Simulation summary

r2SCAN on HSE06 geometries gives the Ge_Zr-Cl_O associate in m-ZrO2 (charge 0, spin 1/2, on the O site with 3 Zr at a mean 2.09 Å, about C1 symmetry, nucleus: O with 3 Zr at 2.11 to 2.19 Å, 2.49 Å from the atom with the most spin) (remark: this charge is never the stable one) a ¹⁷O quadrupole coupling constant of -0.48 MHz and an atomic spin population (Voronoi partitioning) of 0.049 electrons.